DFT results

Q: What does py-sc-fermi, on r2SCAN's energies with HSE06's band edges give for MgHgSe2 [I-42d, No. 122] (put: acceptor, on: anion, density: 20, kelvin: 700, level: hse06-edges)?
A: The log10 of the free holes per cm³ at 700 K is 13.1 and the Fermi level at 700 K, above the valence-band top is 1.00 eV.